We ran r2SCAN molecular dynamics on the recoil ejection of Cl from the surface of GaN (0001) bearing three Cl atoms for each four Ga atoms of the top layer (outward normal impulse on an outermost chlorine atom bound to 1 surface gallium atom, recoil energy 4.642 eV, one trajectory in a 1.05 nm² simulation cell at 0 K) and found that its greatest force pulling the Cl back is 2.40 eV/Å, its rise of the Cl at the greatest force is 0.59 Å, its angle of its flight from the normal (as the Cl comes clear) is 3 degrees, its kinetic energy of its lateral motion (as the Cl comes clear) is 0.00 eV, its kinetic energy of the slab (as the Cl comes clear) is 0.11 eV and its largest displacement in the slab (as the Cl comes clear) is 0.16 Å.
When the recoil ejection of Cl from the surface of initially bare GaAs(110), then modified (added Cl: 1.5 per nm²) (kick along the outward normal to the Cl atom, which has 1 Cl-Ga bond to the surface and is outermost, 1.35 nm² cell at 0 K, one trajectory after a recoil of 4.538 eV) is calculated with r2SCAN molecular dynamics, the greatest force pulling the Cl back is 2.02 eV/Å, the rise of the Cl at the greatest force is 0.77 Å, the angle of its flight from the normal (as the Cl comes clear) is 25 degrees, the kinetic energy of its lateral motion (as the Cl comes clear) is 0.13 eV, the kinetic energy of the slab (as the Cl comes clear) is 0.10 eV and the largest displacement in the slab (as the Cl comes clear) is 0.42 Å.